Computed values

According to r²SCAN ΔSCF on r²SCAN+rVV10 geometries, a surface Ir atom (bonded to 2 H and 9 Ir; 1.1 Å below the adsorbate-free surface's top heavy atom) beside reacted H2 (split into 2 × H (on Ir)) on Ir(111) with one fcc-bound O atom per four top-layer Ir atoms (2×2 periodicity) (surface coverage 0.98 nm⁻²) (remark: other products may be lower) has an Ir 4f7/2 binding energy (referenced to the Fermi level, calibrated to one measured line) of 60.51 eV, an Ir 4f7/2 BE shift from the substrate signal of -0.30 eV, an initial-state Ir 4f7/2 chemical shift referenced to the substrate signal of -0.56 eV and a final-state contribution to the Ir 4f7/2 core-level shift relative to the substrate peak of 0.26 eV.